Simulation summary

K2La3Ge3 in P63/mcm
functional: r²SCAN+rVV10
formation energy from the elements: -0.53 eV atom⁻¹